DFT results

| crystal | symmetry | case | theory | remark | net p spin on the atom (in its PAW sphere) [electrons] |
|---|---|---|---|---|---|
| α-aluminum oxide | - | Al-site Co (Co_Al), charge -2, spin 1, about C3 symmetry, nucleus: O with 3 Al at 1.77 to 1.87 Å and 1 Co at 2.04 Å, 2.04 Å from the atom with the most spin, mean of 3 alike | hybrid DFT (HSE06) | - | 0.011 |
| polar orthorhombic hafnia | Pca2_1, #29 | Hf-site Ta (Ta_Hf), charge -1, spin 1, about C1 symmetry, nucleus: O with 2 Hf at 2.08 Å and 1 Ta at 2.12 Å, 2.12 Å from the atom with the most spin | hybrid DFT (HSE06) | the electron may be partly the host's own | 0.001 |